| compound | case | functional | remark | log10 of the relative uptake rate on Ru(0001) versus InGaZnO<sub>4</sub> at 150 °C | log10 of the relative uptake rate on Ru(0001) versus InGaZnO<sub>4</sub> at 250 °C | log10 of the relative uptake rate on Ru(0001) versus InGaZnO<sub>4</sub> at 350 °C |
|---|---|---|---|---|---|---|
| bare Ru(0001) versus amorphous InGaZnO4 with 6.9 OH per nm² | initial uptake of tricarbonyl(trimethylenemethane)ruthenium after the inhibitor (dimethylamino)trimethylsilane (100 Pa; a full layer wherever it stays), precursor at 10 Pa | transition-state theory on rev-vdW-DF2//r2SCAN+rVV10 (no better than guessing on published processes) | this method missed its lab check on sticking probabilities; first steps on ideal surfaces, not a film's selectivity; one patch of a glass that a learned potential made; the slab has a lower form; this approach missed its lab check on selectivity; uptake on InGaZnO4 is rough; uptake on Ru(0001) is rough | 22.0 | 17.6 | 14.7 |